Computed values

At the DD-PBE0 on HSE06 geometries level, an Os substitutional on Sn (Os_Sn) in rutile SnO2 (charge +3, spin 1/2, about D2h symmetry, nucleus: Sn with 6 O at 2.03 to 2.23 Å, 3.8 Å from the atom with the most spin, mean of 4 alike) (remark: the isotropic part lacks core polarization) shows an isotropic ¹¹⁹Sn hyperfine coupling a of -15.4 MHz and an axial ¹¹⁹Sn hyperfine coupling b (A∥ = a + 2b) of -3.53 MHz.